Si$_{0.5}$Ge$_{0.5}$(100)(2×1) with one H at each end of every dimer, after taking up 0.8 × 10¹⁴ HF/cm², recoil ejection of SiHF from the surface, individual trajectory after a 7.019 eV surface-normal kick toward the vacuum on SiHF as a whole, linked to the slab by 2 Si–Si bonds, its Si located 1.47 Å below the uppermost atom, 1.22 nm² cell at 0 K by r²SCAN molecular dynamics -> net rise of the SiHF over the first 10.3 fs 0.530 Å, net rise of the SiHF over the first 20.8 fs 1.02 Å, net rise of the SiHF over the first 34.3 fs 1.53 Å, net rise of the SiHF over the first 52.3 fs 2.02 Å, net rise of the SiHF over the first 79.3 fs 2.51 Å, net rise of the SiHF over the first 115.3 fs 3.02 Å